DFT results

| formula | space group | system | functional | remark | result |
|---|---|---|---|---|---|
| Cu₂BeBr₄ | I4̄2m | - | DFT-r2SCAN | - | hole effective mass m_h* harmonically averaged over directions 1.355 m₀ |
| IrW₂Ti | P4₂/mmc | - | DFT-PBEsol | - | electronic DOS in a window of about ±0.2 eV centered on the Fermi energy 0.919 states/eV per atom; G_VRH 130.8 GPa; E_Hill 340.9 GPa; C11 558.9 GPa; C12 156.1 GPa; C13 162.3 GPa |
| MoTiSeTe₃ | P3m1 | - | DFT (LDA) | - | computed bandgap energy 0.00 eV |
| IrTa | Cmmm | on the lattice of VIr | PBEsol+SOC | - | electronic DOS in a window of about ±0.2 eV centered on the Fermi energy 0.625 states/eV per atom |
| Li₃Ba₂Ge | R3̄m | - | DFT-r2SCAN | doubtful: it relaxed to a cell whose proportions differ from the given one's by over 8% | electronic DOS in a window of about ±0.2 eV centered on the Fermi energy 0.967 states/eV per atom; G_VRH 4.94 GPa; E_Hill 13.55 GPa; C11 34.33 GPa; C12 14.34 GPa; C13 12.04 GPa |
| LiCN | Pmmn | - | DFT-HSE06 | - | computed minimum direct band gap 6.549 eV |
| CdI2-type ZrTe₂ | - | +1.5% uniaxial strain along [1-100] | HSE06+D3(BJ) | without LO-TO splitting | top zone-centre optical mode 239 cm^-1 |
| NbY₂KO₆ | R3 | - | DFT-r2SCAN | - | computed minimum direct band gap 4.261 eV |
| Al₄Au₃Ag | I4mm | - | DFT-PBEsol | - | formation energy from the elements -0.33 eV atom⁻¹ |
| NbP₂ | C2/m | +3.6% uniaxial strain along [010], other dimensions held | DFT-PBEsol | - | lowest q = 0 optical phonon frequency ν_opt (minus sign if imaginary) 160.6 cm^-1 |
| Ni₂W | P6/mmm | - | LAK | - | formation energy from the elements 0.13 eV atom⁻¹ |
| Al₂InMn | I4/mmm | - | DFT-r2SCAN | doubtful | V/N 17.1 A^3/atom |